Computed values

[rSCAN] α-cristobalite SiO₂ [P4₁2₁2], neutral Li in an interstitial position (Liᵢ), O-rich limit, 24-atom supercell (remark: doubtful: it includes the strain energy of another functional's geometry): energy of formation = 1.64 eV
[PBE+D3(BJ)] Nb3MoS8 [Cm], sheet, 1 layer: cleavage energy = 0.57 J/m²
[MACE-MPA-0+D3(BJ) (machine-learned potential)] In3As2Sb [P3m1], neutral As vacancy (site 1 of 2), 24-atom cell, from the pure elements: energy of formation = 1.44 eV
[PBEsol] In₄SnGeSi₂O₁₄ [Cm] (remark: doubtful): direction-averaged hole mass mh (harmonic mean) = 2.857 m_e
[PBE] Ni₃Pd, (111) thin film, t ≈ 8 Å, outermost Ni atoms replaced with Au: average DOS within approximately ±0.2 eV of the Fermi level = 1.210 states/eV per atom, degree of spin polarisation around EF = -73.76 %, maximum site-projected spin moment = 0.730 μ_B
[PBE] (010)-oriented CsRb surface [P2₁/m], 21.0 Å thick: E_vac − EF = 2.18 eV
[PBE] (11-20)-oriented TiMoN₂ surface [P-6m2], 5.7 Å thick: E_vac − EF = 3.98 eV
[PBEsol] NaLiSrGeS4 [I-4]: ρ = 3.049 g cm⁻³, average nearest-neighbor distance = 2.416 angstrom, length of lattice vector a = 6.790 angstrom, c-axis length = 7.523 angstrom, mean interatomic distance between lithium and its 4 nearest neighbouring atoms = 2.398 angstrom, mean interatomic distance between sodium and its 4 nearest neighbouring atoms = 2.697 angstrom
[HSE06@PBE] (010)-oriented AuAlAsBr surface [Cc], 22.8 Å thick: CBM depth below vacuum = 3.29 eV
[PBE] (110)-oriented AlAs surface, 8.0 Å thick: surface energy σ = 0.70 J/m²
[WC] (110)-oriented 3C-SiC surface, hydrogen-terminated film, 10.8 Å thick: CBM depth below vacuum = 3.39 eV
[r2SCAN+rVV10] NbWSe₄ [P-6m2], neutral W monovacancy (V_W), calculated in a cell of 24 atoms: average DOS within approximately ±0.4 eV of the Fermi level = 0.672 states/eV per atom